First-principles data

With r2SCAN+rVV10, we obtain for perovskite SrTiO3 with 1 Ca for Sr in 8 formula units (stress-free) (remark: not checked against measurements) an energy with respect to 0.875 SrTiO₃ + 0.125 CaTiO₃ in their perovskite phases of 33.5 meV per formula unit.